First-principles data

With r2SCAN, we obtain for AgInSSe in R-3m, no. 166 (lattice parameters set to YAgSSe values) a DOS within ~0.2 eV of EF of 0.233 states/eV per atom.